Computed values

Calculations on O3* → O2* + O*, Ir(111), 2.5 Me-amd nm⁻² precoverage (1.61 nm² cell, Me-amd: N,N'-dimethylacetamidinate) with r²SCAN+rVV10//rev-vdW-DF2 (remark: the same calculation in rev-vdW-DF2 missed its lab check on clean surfaces' barriers; no saddle was found on the path) yield an E_max(proposed path) − E(gas-phase reactant) of -3.53 eV. Calculations on dissociation of adsorbed AlI3 into AlI2* and I* on Al-terminated Al3Ta(110) bearing 3.6 N(CH3)2 per nm² (1.4 nm² cell) with optB88-vdW//rev-vdW-DF2 (remark: the same calculation in rev-vdW-DF2 missed its lab check on clean surfaces' barriers; the layer rearranges into a higher form than its reference, and a lower one may exist; no saddle, and the path may rise further) yield an E_max(proposed path) − E(gas-phase reactant) of -0.66 eV.